{"compound": "Fe6CN2", "space_group": "P-31m", "system": "at a pressure of 20 GPa", "method": "optB88-vdW", "DOS within ~0.2 eV of E_F [states/eV per atom]": 1.092, "degree of spin polarisation around E_F [%]": -34.55, "max. atomic spin moment m_s [Bohr magnetons]": 1.052}